Within r2SCAN+rVV10, CoNi2Cu2 (P-3m1) is found to have a net magnetic moment μ of 0.6 μB per atom.
Hf2RuRh (P4/mmm) was studied in HSE06, where its DOS within ~0.2 eV of E_F equals 0.443 states/eV per atom and its ⟨v_F⟩ equals 6.558 10⁵ m/s.
RuFeP2 (Pmc21) was studied in PBEsol, where its a equals 3.046 angstrom, its cell length b equals 5.962 angstrom and its cell length c equals 5.295 angstrom.
Within HSE06, the (110) surface of La2RhSn4 (Amm2) (6.5 Å film) (remark: doubtful: the gap is so narrow that the bands may be crossed or inverted) is found to have a computed bandgap of 0.0 eV.
Neutral antisite S on the Se sublattice (next to 3 Pt) in Sn3PtS6Se2 (P3m1) (36-atom cell, from the pure elements) was studied in PET-OMat-S (machine-learned potential) (remark: doubtful: it includes the strain energy of another functional's geometry), where its formation energy E_f equals -0.1 eV.
Within GW (G0W0@PBE), Gd2S3-type yttrium sesquioxide is found to have a computed E_g^dir of 4.155 eV. In the lab, Y2O3 (Ia-3) shows a band gap of 5.8 eV.
A neutral vacancy on the Al sublattice (11-fold site) in ScFeAl5 (P4/mmm) (28-atom cell) was studied in rSCAN (remark: doubtful: the average over energy may be far from the value at the Fermi level itself, and can even change the other way), where its DOS within ~0.4 eV of E_F equals 0.456 states/eV per atom.
a (1 1 0)-oriented Ti4NiZn surface (P4/mmm) (8.4 Å film) was studied in r2SCAN, where its work function equals 4.0 eV.
Within PBEsol, the (1 0 0) surface of K3VO4 (tripotassium orthovanadate) (I-42m) (13.9 Å film) is found to have a γ_surf of 0.4 J m-2.
The (010) surface of Au4Al (Cmmm) (14.6 Å film) was studied in MS-B86bl, where its work function equals 5.0 eV.
Within HSE06, YScIr (Pnma) is found to have a computed bandgap of 0.0 eV.
LaCdGa2Al4 (P4/mmm) was studied in WC (remark: doubtful: it includes the strain energy of another functional's geometry), where its E_f equals -0.2 eV per atom.
Within LDA, a (10-10)-oriented Cu4Al surface (P-3m1) (9.1 Å film) (remark: doubtful: it includes the strain energy of another functional's geometry) is found to have a γ_surf of 1.4 J m-2.
A (010) film of HfZr3Nb (about 14 Å thick (on the ordered crystal's own axes), with Ta for the outermost Zr) was studied in HSE03, where its DOS within ~0.2 eV of E_F equals 1.056 states/eV per atom.
Within r2SCAN+D3(BJ), ordered MoS1.5Te0.5 (C2/m) is found to have an E_f of -0.8 eV per atom.
Within MACE-MPA-0 (machine-learned potential), MgCdHf2Ti2O10 (Cm) is found to have a transverse sound velocity v_t of the polycrystalline aggregate of 3.093 km/s and a Debye temperature from elastic constants of 436.0 K.